DFT results

Formula & Case & Theory & Remark & Quadrupole coupling C_Q of ¹⁷O [MHz] \\
\hline
amorphous-phase InGaZnO₄ & O atom (bonded to 1 In, 2 Ga and 1 Zn; 2.63 Å from the defect) at interstitial H (charge -1; as H on metal; nearest metals Zn at 1.8 Å, In at 2.0 Å, Ga at 2.8 Å, Ga at 3.1 Å and In at 3.2 Å) & LAK on r2SCAN geometries & such values missed their lab check; a learned potential made the glass; usually not the lowest form at this charge; the sign means little, as η is near 1 & -2.98 \\